Q: What does PBEsol give for CoNiCu(11-20) (space group P3m1) (film 3.7 angstroms in thickness)?
A: The mean distance to the nearest neighbour is 2.336 Å, the distance between the film's outermost nuclei is 2.451 Å and the shortest distance between two atoms is 2.170 Å.